First-principles data

Na on Ga's site in GaAlSb2 (P-4m2) (an ordered alloy) was studied in DD-RSH-CAM, where its nearest-neighbor Na-Sb distance (charge state 0) equals 2.87 Å, its Na dopant offset from the lattice site at q = 0 equals 0.48 Å, its nearest-neighbor Na-Sb distance (charge state -1) equals 2.85 Å, its Na dopant offset from the lattice site at q = -1 equals 0.45 Å, its nearest-neighbor Na-Sb distance (charge state -2) equals 2.80 Å and its Na dopant offset from the lattice site at q = -2 equals 0.05 Å.